| Formula | Space group | Case | Functional | Remark | Result |
|---|---|---|---|---|---|
| Sn2NiF6 | P-3, No. 147 | nanosheet, thickness of 2 layers | LDA+U | - | magnetic moment 0.22 μB/atom |
| Sc2Ga8Al | P4/mmm, No. 123 | neutral Al vacancy, supercell of 44 atoms | DFT-HSE06 | - | density of states within about 0.4 eV of the Fermi level 0.286 states/eV per atom |
| In4SbP3 | P-43m, No. 215 | - | DFT-r2SCAN | - | longitudinal speed of sound in a polycrystal 4.499 km/s; transverse speed of sound in a polycrystal 2.466 km/s; elastic Debye temperature 269.8 K |
| Ti2NbPd(110) surface | P4/mmm, No. 123 | 4.5 Å thick film | r2SCAN+SOC | doubtful: it includes the strain energy of another functional's geometry | surface energy 2.05 J/m2 |
| PtNb2S4Se2 | C2/m, No. 12 | - | DFT (LDA) | - | computed band gap 0.00 eV |
| MnSnSe4 | P2/m, No. 10 | nanosheet, thickness of 2 layers | r2SCAN+rVV10 | - | density of states within about 0.2 eV of the Fermi level 0.162 states/eV per atom; spin polarisation near the Fermi level 35.02 %; largest spin moment on one atom 3.400 μB |
| ScBiTe3 | R3m, No. 160 | nanosheet, thickness of 2 layers | SOGGA | doubtful | electron affinity 5.40 eV |
| RuCuAl | F-43m, No. 216 | - | DFT-r2SCAN | - | formation energy 0.20 eV/atom |
| SrGeN2 | P21/c, No. 14 | neutral Ge interstitial, 32-site supercell, all Δμ = 0 relative to the elemental phases | BEEF-vdW | doubtful: it includes the strain energy of another functional's geometry | formation energy 4.53 eV |
| Rh2PdSi2 | P4/mbm, No. 127 | - | DFT-HSE06 | - | density of states within about 0.2 eV of the Fermi level 0.299 states/eV per atom |
| Co3B2O6 | Pnnm | Cu substituting for Co (site 1 of 2), 1 in 12 | DFT-r2SCAN | not the ground state | net spin moment of the cell 34 μB; largest spin moment on one atom 2.674 μB |
| Au5Cu3Sn8 | P3m1, No. 156 | - | DFT-PBEsol | - | density of states within about 0.4 eV of the Fermi level 0.341 states/eV per atom |
| LaFeSn3 | I4mm | (100) surface, 9.3 Å film | DFT-PBEsol | - | magnetic moment 0.26 μB/atom |
| TaRu5Si4(101) surface | P4/mmm, No. 123 | 11.4 Å thick film | r2SCAN+rVV10+SOC | doubtful: it includes the strain energy of another functional's geometry | surface energy 3.18 J/m2 |
| ScTiAg4 | P4/mmm | (110) surface, 9.7 Å film | DFT-HSE06 | - | magnetic moment 0.29 μB/atom |
| Fe2Pd8Sb(001) surface | C2/m, No. 12 | 11.8 Å thick film | DFT-HSE06 | - | work function 4.36 eV |